Calculated properties

When Cu3Pt2Ti5 (P3m1) is calculated with PET-OMat-S (machine-learned potential), the elastic stiffness coefficient c44 is 37.95 GPa, the ν (Hill average) is 0.391, the polycrystalline longitudinal sound velocity is 4.345 km s⁻¹, the transverse wave speed cT in a polycrystalline solid is 1.835 km s⁻¹ and the Debye temperature derived from elastic moduli is 249.2 K. When NbO8TiV2 (P2/m) (under 5 GPa) is calculated with DFT-r2SCAN, the cell parameter a is 4.584 Å, the b lattice parameter is 2.967 Å, the c is 9.161 Å, the ρ is 4.940 g/cc, the mean nearest-neighbour distance is 1.933 Å and the shortest O–neighbor distance in the first coordination shell is 1.888 Å.